Calculated properties

cubic Dy2O3(110) covered by cubic TaIr3(110) / r2SCAN+rVV10 (remark: this method failed a lab check: work of separation) / work of separation: 2.74 J m-2
monoclinic BiScO3(010) covered by cubic BaNbO3(110) / r2SCAN+rVV10 / closest atomic contact across the interface: 1.88 Å
P21/c MoO2(100) on Fd-3m ZnGa2O4(111) / r2SCAN+rVV10 / closest atomic contact across the interface: 1.82 Å / interfacial dipole shift: 0.0833 eV
rhombohedral SrZrN2(10-14)/cubic SrF2(110) junction / r2SCAN+rVV10 with HSE06 band edges / valence band offset E_v(SrZrN2) − E_v(SrF2): 5.65 eV / conduction band offset E_c(SrZrN2) − E_c(SrF2): -2.27 eV
hexagonal MoS2(0001) contacted by tetragonal In(101) / r2SCAN+rVV10 with HSE06 band edges (remark: this method failed a lab check: a barrier's change between two metals on one substrate) / E_c − E_F at the interface: 0.389 eV / E_F − E_v at the interface: 1.06 eV
cubic LaAlO3(110) contacted by hexagonal LiPd(10-11) / r2SCAN+rVV10 with HSE06 band edges (remark: this method failed a lab check: a barrier's change between two metals on one substrate) / E_c − E_F at the interface: 0.903 eV / E_F − E_v at the interface: 3.97 eV
tetragonal Bi2O2Te(101) covered by trigonal Sb2Te(0001) / r2SCAN+rVV10 / closest atomic contact across the interface: 3.36 Å / interfacial dipole shift: 0.486 eV
cubic CdSe(110) covered by orthorhombic Hf3AlN(001) / r2SCAN+rVV10 / closest atomic contact across the interface: 2.64 Å / interfacial dipole shift: -0.926 eV
cubic La2Sn2O7(100)/tetragonal K2HgO2(001) junction / r2SCAN+rVV10 with HSE06 band edges / valence band offset E_v(La2Sn2O7) − E_v(K2HgO2): 0.219 eV / conduction band offset E_c(La2Sn2O7) − E_c(K2HgO2): 1.37 eV
tetragonal MgGeAs2(001)/cubic BaSnO3(100) junction / r2SCAN+rVV10 with HSE06 band edges / valence band offset E_v(MgGeAs2) − E_v(BaSnO3): 2.74 eV / conduction band offset E_c(MgGeAs2) − E_c(BaSnO3): 1.66 eV
orthorhombic Ba2PdF6(100) covered by cubic PrHg(100) / r2SCAN+rVV10 (remark: this method failed a lab check: work of separation) / work of separation: 4.89 J m-2
P63/mmc AlTi4N3(0001) on Pm-3m MgAu(111) / r2SCAN+rVV10 / work of separation: 3.38 J m-2 / closest atomic contact across the interface: 2.62 Å / Φ(AlTi4N3) − Φ(MgAu): 0.518 eV
rhombohedral Al2O3(0001) contacted by cubic CoAl(111) / r2SCAN+rVV10 with HSE06 band edges (remark: this method failed a lab check: a barrier's change between two metals on one substrate) / E_c − E_F at the interface: 3.79 eV / E_F − E_v at the interface: 4.41 eV
cubic CaSe(100) covered by monoclinic Cu6Sn5(110) / r2SCAN+rVV10 / closest atomic contact across the interface: 2.42 Å / interfacial dipole shift: 1.21 eV
tetragonal GeO2(100) covered by cubic Ni(110) / r2SCAN+rVV10 / closest atomic contact across the interface: 1.89 Å / interfacial dipole shift: -2.29 eV
cubic HfO2(111)/cubic BaZrO3(100) junction / r2SCAN+rVV10 with HSE06 band edges / valence band offset E_v(HfO2) − E_v(BaZrO3): -0.166 eV / conduction band offset E_c(HfO2) − E_c(BaZrO3): 0.587 eV